Computed values

Within r2SCAN molecular dynamics, the recoil ejection of Cl from the surface of AlN(0001), with NH2 on three in four of the top Al atoms and NH3 on the rest, then modified (NH2 replaced by Cl: 1.0 per nm²) (Cl atom 0.22 Å below the topmost atom, with 1 Cl-Al bond to the surface, 6.736 eV recoil along the outward surface normal, 1.00 nm² cell, 0 K, single trajectory) is found to have an outward normal displacement of Cl at t = 8.78 fs of 0.52 Å, an outward normal displacement of Cl at t = 17.78 fs of 1.04 Å, an outward normal displacement of Cl at t = 26.78 fs of 1.53 Å, an outward normal displacement of Cl at t = 37.28 fs of 2.07 Å, an outward normal displacement of Cl at t = 46.28 fs of 2.51 Å and an outward normal displacement of Cl at t = 58.28 fs of 3.06 Å.